DFT results

According to DFT (r2SCAN), Sc6As2PS3 (space group No. 12) has an electronic density of states near the Fermi level (within about 0.4 eV) of 0.390 states/eV per atom, a highest Gamma-point phonon wavenumber of the calculated cell of 337.8 cm-1 and an energy of mixing ΔE_mix (reference states: Sc2AsS and Sc2PS, both in space group R-3m) of 1.248 meV/atom.